| Formula | Space group | Case | Method | Result |
|---|---|---|---|---|
| trigonal Sn₄Pb₉Si₃ | P3m1 | - | DFT (PBEsol) | density of states within about 0.4 eV of the Fermi level 0.285 states/eV per atom |
| orthorhombic In₂Ga₂N₃As | Pmm2 | +1.5% biaxial strain parallel to (100) | DFT (PBEsol) | lattice constant a 3.512 Å; lattice constant b 7.175 Å; lattice constant c 5.092 Å; density 6.289 g/cm³; mean distance to the nearest neighbour 2.123 Å; shortest distance from N to its first shell of neighbours 2.041 Å |
| triclinic Co₄VGeO₈ | P1 | - | PBE+U | volume 11 Å³ per atom |
| tetragonal SrNi₂As₂ | P4/nmm | at the lattice parameters of SrPt₂As₂ | DFT (PBE) | mean distance to the nearest neighbour 2.697 Å; mean distance from the Ni site to its first shell of neighbours 2.555 Å |